First-principles data

Q: What does DFT (r2SCAN) give for TaV2N3 [P31m]?
A: The mean atomic volume is 11.4 A^3/atom.